First-principles data

We ran HSE06 hybrid DFT on a neutral Ge monovacancy in GeSi5 [P63mc] (48-atom host supercell) and found that its calculated largest energy gap near the Fermi level is 0.204 eV. When neutral Al on the Y site in YAlO3 (yttrium orthoaluminate) [R-3c] (40-atom host supercell) is calculated with TM, the calculated largest energy gap near the Fermi level is 4.973 eV and the calculated electronic gap between occupied and empty levels is 4.973 eV. When ZnGa4GeN6 [Cm] is calculated with r2SCAN+rVV10, the calculated largest energy gap near the Fermi level is 1.765 eV and the calculated electronic gap between occupied and empty levels is 1.765 eV. When AcSCl [F-43m] is calculated with DFT (PBEsol), the calculated largest energy gap near the Fermi level is 3.593 eV and the calculated electronic gap between occupied and empty levels is 3.593 eV. When a neutral Li monovacancy in LiCa2NTe [P4/mmm] (30-atom host supercell) is calculated with DFT (PBEsol), the calculated largest energy gap near the Fermi level is 0.493 eV and the calculated electronic gap between occupied and empty levels is 0.000 eV. We ran DFT (PBEsol) on neutral B on the As site in AlB2PAs2 [Imm2] (30-atom host supercell) and found that its calculated largest energy gap near the Fermi level is 0.440 eV and its calculated electronic gap between occupied and empty levels is 0.000 eV. When MgLa2TiO6 [C2/m] is calculated with DSH, the calculated largest energy gap near the Fermi level is 6.295 eV and the calculated electronic gap between occupied and empty levels is 6.295 eV. When Sn2Ge6SeTe7 [P1] is calculated with HSE06 hybrid DFT, the calculated largest energy gap near the Fermi level is 0.668 eV and the calculated electronic gap between occupied and empty levels is 0.668 eV.